- tetragonal P42/nmc ZrO₂ co-doped with Y on 6.25% of cation sites and F on 3.12% of anion sites, fully relaxed Zr₃₀Y₂O₆₂F₂ supercell, one special quasi-random structure: HSE06 (remark: not checked against measurements) mean optical permittivity 4.61
- CHCHC(ads) → CHC(ads) + CH(ads) on I-covered Rh(111), initial I coverage 4.0 atoms nm⁻², in-plane cell area 1.01 nm²: r2SCAN+rVV10//rev-vdW-DF2 (remark: not checked against measurements; the slab's lower magnetic state isn't used) reaction energy (each species adsorbed separately) 0.28 eV
- tetragonal P42/nmc ZrO₂, epitaxial constraint: polar phase (101), biaxial strain 0%, orientation chosen by lowest energy for this phase: r2SCAN (remark: not checked against measurements) mean optical permittivity 5.07
- Si(001)-(2×1):H surface, band of the scissor of BH2 bonded to two Si (one mode per cell) at the reacting site after the step BH3(g) + H* → BH2* + H2(g) (at a surface Si atom), in-plane cell area of 2.4 nm²: PBEsol (remark: the product may have lower forms) harmonic wavenumber 1010 cm-1